Computed values

third transition state in the aqueous cleavage of the Si-O bond of Si(OSiH3)2(OH)-OSiH3 (a cluster model of SiO2) by H3PO4 with H3O⁺, 3 further explicit waters, etchant at 1 mol/L, its parts already together, associative path; at this point: Si-O breaks | B3LYP-D4/C-PCM | Si-O distance (bond to the leaving group) 2.213 Å | magnitude of the imaginary frequency 83 cm-1